When Sr2NiPt4Ge3 (P-4m2) is calculated with r2SCAN, the minimum Pt–Ge interatomic distance is 2.49 Å, the minimum Ni–Pt interatomic distance is 2.52 Å and the minimum Sr–Ni interatomic distance is 3.29 Å.
When Zr3Rh2Pd (P4/mmm) is calculated with r2SCAN, the minimum Zr–Rh interatomic distance is 2.82 Å and the minimum Zr–Pd interatomic distance is 2.90 Å.
When Ni2Al9 (P21/c) is calculated with r2SCAN, the minimum Ni–Al interatomic distance is 2.41 Å.
When C10H10Br2Cl4N2O2U (C2/m) is calculated with r2SCAN+rVV10, the minimum N–H interatomic distance is 1.03 Å, the minimum H–C interatomic distance is 1.08 Å, the shortest C–C bond length is 1.38 Å, the minimum U–O interatomic distance is 1.78 Å, the minimum C–Br interatomic distance is 1.87 Å and the minimum H–Cl interatomic distance is 2.39 Å.
When LaOsO5 (C2/c) is calculated with r2SCAN, the minimum Os–O interatomic distance is 1.77 Å and the minimum La–O interatomic distance is 2.38 Å.
We ran r2SCAN on LaPuN2 (R-3m) and found that its minimum Pu–N interatomic distance is 2.46 Å and its minimum La–N interatomic distance is 2.65 Å.
We ran r2SCAN on Ra2YbB6O12 (R-3) and found that its minimum B–O interatomic distance is 1.32 Å, its minimum Yb–O interatomic distance is 2.37 Å and its minimum Ra–O interatomic distance is 2.88 Å.
We ran r2SCAN+rVV10 on K2ZnPo2 (Ibam) and found that its minimum Zn–Po interatomic distance is 2.78 Å and its minimum K–Zn interatomic distance is 3.51 Å.
We ran r2SCAN on RhAu2Ga8 (C2/m) and found that its minimum Rh–Ga interatomic distance is 2.49 Å, its shortest Ga–Ga bond length is 2.50 Å and its minimum Au–Ga interatomic distance is 2.64 Å.
We ran r2SCAN on SrPuO4 (C2/m) and found that its minimum Pu–O interatomic distance is 1.94 Å and its minimum Sr–O interatomic distance is 2.52 Å.
We ran r2SCAN on YCo4B4 (P42/nmc) and found that its shortest B–B bond length is 1.76 Å, its minimum Co–B interatomic distance is 2.04 Å and its minimum Y–Co interatomic distance is 2.82 Å.
We ran r2SCAN on CaPd6As4 (P-6m2) and found that its minimum Pd–As interatomic distance is 2.46 Å and its minimum Ca–As interatomic distance is 3.08 Å.